First-principles data

At the HSE06 on r2SCAN+rVV10 geometries level, a free-standing (001) film of 6 cation layers cut from tetragonal (P42/nmc) HfO2 (indexed on a 3.6 × 3.6 × 5.2 Å cell, at -3% biaxial strain, bare) (remark: not checked against measurements; the k-mesh can miss a band edge) shows an ionization energy averaged over both surfaces of 8.83 eV, an electron affinity averaged over both surfaces of 3.17 eV and a calculated E_g (counting any surface states) of 5.66 eV.

At the r2SCAN+rVV10 level, a free-standing (100) film of 6 cation layers cut from polar orthorhombic (Pca21) Hf0.5Zr0.5O2 (polar axis c, Hf and Zr in alternate planes, in-plane lattice relaxed, with areas as cut, bare, faces named by its polarization as cut) (remark: not checked against measurements; the film left that phase as it relaxed, and what it became depends on the search; the k-mesh can miss a band edge) shows a surface ionization energy at the positive end of the polarization of 8.38 eV, an ionisation potential at the negatively polarised face of 8.39 eV, an E_vac − E_CBM at the positive polar face of 3.89 eV, an electron affinity (negative polarization face) of 3.89 eV and a calculated E_g (counting any surface states) of 4.49 eV.

According to one-shot HSE06 on r2SCAN+rVV10 orbitals and geometries, an unsupported 8-cation-layer ZrO2 (110) slab cleaved from the cubic Fm-3m phase (uncovered surfaces) (remark: not checked against measurements; the film left that phase as it relaxed, and what it became depends on the search; the k-mesh can miss a band edge) has an ionization energy averaged over both surfaces of 6.29 eV, an electron affinity averaged over both surfaces of 1.42 eV and a calculated E_g (counting any surface states) of 4.87 eV.

At the one-shot HSE06 on r2SCAN+rVV10 orbitals and geometries level, a free-standing (11-20)-cut membrane of corundum-structured Al2O3 (R-3c) comprising 6 cationic layers (4 adsorbed HF per face per 36 Å² surface unit cell, indices based on a 4.8 × 4.8 × 13.0 Å unit cell) (remark: this method missed its lab check; some molecules are loosely bound and turn easily; sensitive to the arrangement of H; the k-mesh can miss a band edge) shows an ionization energy from the bulk VBM averaged over both surfaces of 8.86 eV.

At the one-shot HSE06 on r2SCAN+rVV10 orbitals and geometries level, a free-standing GeO2(001) thin film (rutile, P42/mnm, 13 cation layers) (uncovered surfaces) (remark: this method missed its lab check; the k-mesh can miss a band edge) shows an ionization energy from the bulk VBM averaged over both surfaces of 8.03 eV.

At the one-shot HSE06 on r2SCAN+rVV10 orbitals and geometries level, anatase TiO2 (100) (bulk I41/amd, free-standing slab, 8 cation layers) (2×1 slab, coverage of 7 H2O per 72 Å² on each face) (remark: not checked against measurements; some molecules are loosely bound and turn easily; sensitive to the arrangement of H; the k-mesh can miss a band edge) shows an ionization energy averaged over both surfaces of 7.33 eV.

At the r2SCAN+rVV10 level, an unsupported (001) nanosheet comprising 6 cationic layers of orthorhombic Pca21-HfO2 (polar c axis, 1×2 supercell, 2 OH⁻ adsorbed on the positive surface and as many H⁺ on the negative, 2 Sm substituting for Hf and 1 O vacancy, all per 52 Å² cell, dopants in the central layers) (remark: not checked against measurements; the doped film is only metastable; sensitive to the arrangement of H; the k-mesh can miss a band edge; 4f levels left out) shows a surface ionization energy at the positive end of the polarization of 6.62 eV, an ionisation potential at the negatively polarised face of 7.00 eV, an E_vac − E_CBM at the positive polar face of 2.36 eV, an electron affinity (negative polarization face) of 2.75 eV and a calculated E_g (counting any surface states) of 4.25 eV.

At the one-shot HSE06 on r2SCAN+rVV10 orbitals and geometries level, a freestanding (11-20)-oriented film of wurtzite GaN (P63mc, 10 cation layers thick) (with 1 adsorbed H2O per face in a 29 Å² surface unit cell) (remark: not checked against measurements; sensitive to the arrangement of H; the k-mesh can miss a band edge) shows an ionization energy averaged over both surfaces of 7.52 eV, an electron affinity averaged over both surfaces of 4.31 eV and a calculated E_g (counting any surface states) of 3.21 eV.